Simulation summary

r2SCAN predicts that Ba4Bi2O (I4mm) has a lowest ω_opt(Γ) (< 0 if imaginary) of 44.45 cm-1, an average lattice thermal conductivity at 300 K of 1.250 W m-1 K-1, a 300 K lattice thermal conductivity (LTC) transverse to the c axis of 1.504 W m-1 K-1, a c-axis lattice thermal conductivity at 300 K of 0.742 W m-1 K-1 and a Tr(κL)/3 at 300 K with zero isotopic mass variance of 1.251 W m-1 K-1. PET-OMAD-S (machine-learned potential) gives SrRh2Sn2 (I4/mmm) a lowest ω_opt(Γ) (< 0 if imaginary) of 71.26 cm-1. PBEsol predicts that LiCu3TiTe4 (P-43m) (+4.5% biaxial strain in the (111) plane) has a lowest ω_opt(Γ) (< 0 if imaginary) of 56.92 cm-1, a direction-averaged optical dielectric constant of 9.600 and a mean long-wavelength refractive index of 3.098. r2SCAN predicts that Sr2AlBiO6 (I4/m) has a lowest ω_opt(Γ) (< 0 if imaginary) of -31.47 cm-1, a direction-averaged optical dielectric constant of 4.425 and a mean long-wavelength refractive index of 2.103. PBEsol predicts that ZrTi2O6 (Cm) (at p = 2.5 GPa) has a lowest ω_opt(Γ) (< 0 if imaginary) of 111.0 cm-1, a direction-averaged optical dielectric constant of 5.937 and a mean long-wavelength refractive index of 2.437. HSE06 predicts that ordered Cs0.5Na0.5MgSb (P-3m1) (at the lattice parameters of CsNaCd2Sb2) has a lowest ω_opt(Γ) (< 0 if imaginary) of 39.84 cm-1. PET-OMat-S (machine-learned potential) gives MgTaN2 (I41/amd) a lowest ω_opt(Γ) (< 0 if imaginary) of 111.4 cm-1. PET-MAD-S 1.6 (machine-learned potential) gives Ba3In2O6 (I4/mmm) a lowest ω_opt(Γ) (< 0 if imaginary) of 62.34 cm-1. r2SCAN predicts that Ba3Ti2S6 (I4/mmm) (+0.5% biaxial strain in the (001) plane) (remark: doubtful: the k-mesh, or the interpolation on it, may be too coarse) has a lowest ω_opt(Γ) (< 0 if imaginary) of -87.78 cm-1. PET-OMat-S (machine-learned potential) gives ordered In0.2Al0.8As0.2Sb0.8 (R3m) (at the lattice parameters of InGa4AsSb4) a lowest ω_opt(Γ) (< 0 if imaginary) of 30.76 cm-1. r2SCAN predicts that tetragonal hafnium oxide (+3.6% shear deformation between [001] and [110]) has a lowest ω_opt(Γ) (< 0 if imaginary) of 70.93 cm-1. PET-MAD-S 1.6 (machine-learned potential) predicts that RbBaF3 (R3c) has a lowest ω_opt(Γ) (< 0 if imaginary) of 80.31 cm-1.